Q: What does r²SCAN ΔSCF on r²SCAN+rVV10 geometries give for a surface Zr atom (bonded to 5 O, and to S of the adsorbate; 0.8 Å below the adsorbate-free surface's top heavy atom) beside reacted EtSH (split into C2H5S (on Zr) and H (on O)) on bare monoclinic-phase ZrO2 (001) substrate (surface coverage 0.93 nm⁻²) (remark: its lab check passed, but had no case like this; the surface is metastable, as it has a lower form; its calibration, in a metal, may not carry over; other products may be lower; less sure for a transition metal in a compound)?
A: The Zr 3d5/2 BE (vs. E_vac of the adsorbate-free surface, one-point calibration to experiment) is 187.02 eV.